Simulation summary

1. gaseous BMe2(NC4H8), name: dimethyl(pyrrolidino)borane: ωB97M-V//ωB97X-D3(BJ) IE_v 8.65 eV
2. gaseous NiCl2(py), name: dichloro(pyridine)nickel: r²SCAN-D4//ωB97X-D3(BJ) (remark: not checked against measurements; this method's vertical and adiabatic electronic energies are in an impossible order, so at least one is poor) IE_v 9.00 eV
3. gaseous La(allyl)3, name: tris(allyl)lanthanum: B2GP-PLYP-D3(BJ)//ωB97X-D3(BJ) (remark: not checked against measurements) IE_v 7.36 eV, ionization energy (adiabatic) 6.83 eV, adiabatic electron affinity 0.38 eV, vertical electron detachment energy of the anion 0.46 eV
4. gaseous NiCl2(NHMe2), name: dichloro(dimethylamine)nickel: CCSD(T)//ωB97X-D3(BJ) (remark: not checked against measurements) IE_v 9.82 eV, electron affinity at the fixed neutral geometry 1.94 eV, adiabatic electron affinity 2.02 eV, vertical electron detachment energy of the anion 2.20 eV
5. gaseous PdCpH, name: (cyclopentadienyl)hydridopalladium: ωB97M-V//ωB97X-D3(BJ) (remark: not checked against measurements) IE_v 7.66 eV, ionization energy (adiabatic, cation rearranged) 6.32 eV, electron affinity at the fixed neutral geometry 0.99 eV, adiabatic electron affinity 1.58 eV
6. gaseous ZnCpCl, name: chloro(cyclopentadienyl)zinc: CCSD(T)//ωB97X-D3(BJ) (remark: not checked against measurements) IE_v 9.18 eV, ionization energy (adiabatic, cation rearranged) 8.79 eV, EA_ad (rearranged anion structure) 0.51 eV, vertical detachment energy of the isomerized anion 2.37 eV
7. gaseous ScEt3, name: triethylscandium: PBE0-D3(BJ)//ωB97X-D3(BJ) (remark: not checked against measurements) IE_v 7.58 eV, ionization energy (adiabatic) 6.98 eV, EA_ad (rearranged anion structure) 0.42 eV, vertical detachment energy of the isomerized anion 0.78 eV
8. gaseous PtCp2, name: bis(cyclopentadienyl)platinum: r²SCAN-D4//ωB97X-D3(BJ) (remark: not checked against measurements) IE_v 6.55 eV, electron affinity at the fixed neutral geometry 0.22 eV, EA_ad (rearranged anion structure) 1.29 eV, vertical detachment energy of the isomerized anion 1.74 eV
9. gaseous HNsBu2, name: di-sec-butylamine: CCSD(T)//ωB97X-D3(BJ) IE_v 8.36 eV, ionization energy (adiabatic) 7.69 eV
10. gaseous As(NEtMe)2(OH), name: bis(ethylmethylamino)(hydroxy)arsine: r²SCAN-D4//ωB97X-D3(BJ) (remark: not checked against measurements) IE_v 7.48 eV, ionization energy (adiabatic) 7.01 eV
11. gaseous Hf(NHtBu)(OMe)3, name: (tert-butylamido)trimethoxohafnium: r²SCAN-D4//ωB97X-D3(BJ) (remark: not checked against measurements) IE_v 7.61 eV, ionization energy (adiabatic) 7.23 eV
12. gaseous V(NtBu)I3, name: (tert-butylimido)triiodovanadium: ωB97M-V//ωB97X-D3(BJ) (remark: not checked against measurements; includes a large, rough spin-orbit shift) IE_v 8.81 eV